According to r2SCAN meta-GGA, GaAlS3 in Cc (at 600 K) has a lattice thermal conductivity κ_L in the a direction of 3.8 W m-1 K-1, a lattice contribution to the b-axis thermal conductivity of 3.0 W m-1 K-1 and a κ_L,c of 4.8 W m-1 K-1.

According to r2SCAN+U, NiPtO4 in Cmmm (at 600 K) has a lattice thermal conductivity κ_L in the a direction of 9.9 W m-1 K-1, a lattice contribution to the b-axis thermal conductivity of 5.6 W m-1 K-1 and a κ_L,c of 30 W m-1 K-1.

According to r2SCAN meta-GGA, LiLuW2O8 in #13 (at 300 K) has a lattice thermal conductivity κ_L in the a direction of 3.2 W m-1 K-1, a lattice contribution to the b-axis thermal conductivity of 1.8 W m-1 K-1 and a κ_L,c of 2.4 W m-1 K-1.

According to r2SCAN meta-GGA, potassium tetratitanate (K2Ti4O9) in #12 (at 300 K) has a lattice thermal conductivity of 2.5 W m-1 K-1, an isotopically pure lattice thermal conductivity of 2.5 W m-1 K-1, a lattice contribution to the thermal conductivity with 100 nm grains of 2.2 W m-1 K-1, a lattice thermal diffusivity of 1.1 mm²/s, a volumetric specific heat at constant volume of 2.38 MJ/(m³ K) and an anharmonic phonon linewidth as a percentage of phonon frequency (weighted by heat capacity) of 2.9.

According to r2SCAN meta-GGA, La4O4S3 in #38 (at 600 K) has a lattice thermal conductivity κ_L in the a direction of 3.2 W m-1 K-1, a lattice contribution to the b-axis thermal conductivity of 3.8 W m-1 K-1 and a κ_L,c of 1.8 W m-1 K-1.

According to r2SCAN+rVV10, rubidium tetrachloroaurate(III) (RbAuCl4) in #15 (at 300 K) has a lattice thermal conductivity κ_L in the a direction of 0.51 W m-1 K-1, a lattice contribution to the b-axis thermal conductivity of 0.44 W m-1 K-1 and a κ_L,c of 0.42 W m-1 K-1.

At the r2SCAN meta-GGA level, strontium tellurite (SrTeO3) in #14 (at 600 K) shows a lattice thermal conductivity κ_L in the a direction of 0.93 W m-1 K-1, a lattice contribution to the b-axis thermal conductivity of 1.3 W m-1 K-1 and a κ_L,c of 1.2 W m-1 K-1.

At the r2SCAN meta-GGA level, Sr3InRhO6 in #167 (at 600 K) shows a lattice thermal conductivity κ_L in the a direction of 2.4 W m-1 K-1, a lattice contribution to the b-axis thermal conductivity of 2.4 W m-1 K-1 and a κ_L,c of 4.0 W m-1 K-1.